Computed values

Crystal & Symmetry & System & Theory & Surface energy [J/m2] \\
\hline
Cs3Au7 & #2 & (001) surface plane & r²SCAN+rVV10 & 0.3 \\